* ferroelectric orthorhombic HfO2, pair made of a Sc-on-Hf substitution and an O vacancy defect (Sc(Hf)–Vac(O)), charge +2, spin 1/2, on the O site with 3 Hf at a mean 2.10 Å, about C1 symmetry, nucleus: O with 2 Hf at 2.15 to 2.24 Å and 1 Sc at 2.26 Å, with the most spin: DD-PBE0 on HSE06 geometries (remark: the electron may be partly the host's own) ¹⁷O Fermi contact term -44.8 MHz, anisotropic ¹⁷O hyperfine coupling constant b (A∥ = a + 2b) -118 MHz, eQV_zz/h at the ¹⁷O nucleus -13.1 MHz, spin density integrated over the atom's Voronoi cell 0.780 electrons
* HfO4Zr (Pc), W-on-Hf substitution (W(Hf)), polar orthorhombic phase, Hf and Zr in alternate (001) planes, charge -2, spin 1, about C1 symmetry, nucleus: O with 2 Zr at 1.99 to 2.10 Å and 1 W at 2.07 Å, 2.07 Å from the atom with the most spin: HSE06 (remark: this charge is never the stable one) ¹⁷O Fermi contact term -1.85 MHz, anisotropic ¹⁷O hyperfine coupling constant b (A∥ = a + 2b) 3.05 MHz, spin density integrated over the atom's Voronoi cell 0.085 electrons, p contribution to the site's PAW-sphere spin magnetisation 0.024 electrons
* MgO (Fm-3m), pair made of a N-on-O substitution and a Mg vacancy defect (N(O)–Vac(Mg)), charge +1, spin 1, about Cs symmetry, nucleus: O with 5 Mg at 1.98 to 2.07 Å, 2.54 Å from the atom with the most spin, mean of 2 alike: HSE06 ¹⁷O Fermi contact term -8.93 MHz, anisotropic ¹⁷O hyperfine coupling constant b (A∥ = a + 2b) -4.74 MHz, eQV_zz/h at the ¹⁷O nucleus 1.18 MHz, asymmetry parameter η 0.22, spin density integrated over the atom's Voronoi cell 0.052 electrons, s-orbital spin population in the atom's PAW sphere 0.003 electrons
* rutile O2Ti, Ni-on-Ti substitution (Ni(Ti)), charge +2, spin 1, about Cs symmetry, nucleus: O with 3 Ti at 1.88 to 2.13 Å, 2.74 Å from the atom with the most spin: HSE06 (remark: a lower, rearranged state exists; the ground state is unsure) ¹⁷O Fermi contact term -5.12 MHz, anisotropic ¹⁷O hyperfine coupling constant b (A∥ = a + 2b) 2.39 MHz, eQV_zz/h at the ¹⁷O nucleus -1.79 MHz, asymmetry parameter η 0.86, spin density integrated over the atom's Voronoi cell 0.050 electrons, s-orbital spin population in the atom's PAW sphere 0.002 electrons